Ag2In2S3O (Pm)
functional: PBEsol
mean distance from O to its 4 nearest neighbours: 2.222 Å
mean distance from S to its 4 nearest neighbours: 2.557 Å